Computed values

rev-vdW-DF2 predicts that cleavage of hydrogen from surface-bound SiHCH₃, with SiCH₃ and H both staying adsorbed, on TaSi₂(101̄2) terminated by silicon (remark: not checked against measurements; the surface itself rearranges) has a reaction energy relative to isolated adsorbed species, without coadsorbate interactions of -0.13 eV.
scalar-relativistic MP2 predicts that a neutral N atom interacting with a neutral Xe atom in vacuum (lowest state found, E(AB) − E(A) − E(B)) (remark: not checked against measurements) has an interatomic potential at 3 Å of 0.103 eV and an interatomic potential at 3.25 Å of 0.026 eV.